First-principles data

[r2SCAN on HSE06 geometries] beta-Si3N4 (space group P63/m), interstitial Ir, charge +2, spin 1/2, about Ci symmetry, nucleus: Si with 4 N at 1.70 to 1.78 Å, 2.84 Å from the atom with the most spin, mean of 2 alike (remark: the isotropic part lacks core polarization): isotropic hyperfine interaction with the ²⁹Si nucleus = 3.15 MHz, ²⁹Si dipolar hyperfine coupling T (A∥ = a_iso + 2T) = -0.58 MHz